First-principles data

We ran PBEsol on Si: the Si(001) surface with 4 O added, structure 1b1fb5 and found that its energy change from the start is -2.05 eV.
When HfO2: monoclinic HfO2 with 1 Mg and 1 O added, in charge state +2, structure a2a6f1 is calculated with PBEsol, the energy change from the start is -0.31 eV.
We ran PBEsol on SiO2: α-quartz with 1 C, 1 Na and 1 O added, in charge state +1, structure f7f709 and found that its energy change from the start is -0.09 eV.
When GaN: the GaN(10−10) surface with 2 O and 1 H added, and 1 N removed, structure faf0c5 is calculated with PBEsol, the energy change from the start is -0.46 eV.
We ran PBEsol on Al2O3: the α-Al2O3(0001) surface with 2 Cl and 2 H added, structure 41ea66 and found that its energy change from the start is -1.99 eV.